Crystal & Symmetry & Functional & Remark & Mean electronic dielectric constant ε∞ & Static refractive index n(0) averaged over directions \\
\hline
LiRhS2 & P-3m1 & DFT-PBEsol & doubtful & 14.75 & 3.841 \\